Computed values

According to LAK ΔSCF on r2SCAN geometries, a Zn atom (neighbours O at 1.95, 2.01, 2.04 and 2.47 Å; H at 1.70 Å; nearest metal Zn at 3.01 Å; 1.7 Å from the defect) at an O vacancy holding one H (charge +1; as H on metal; the missing O was bonded to 2 In and 2 Zn; nearest metals Zn at 1.7 Å, Zn at 2.0 Å, In at 2.1 Å, In at 3.0 Å and In at 3.5 Å) in a-InGaZnO4 obtained at a quenching rate of 270 K ps⁻¹ (remark: not checked against measurements; a learned potential made the glass; without the cell's charged background, about 0.2 eV higher per unit of positive charge) has a Zn 2p XPS binding energy shift vs. the mean over Zn atoms in the defect-free film of 0.54 eV.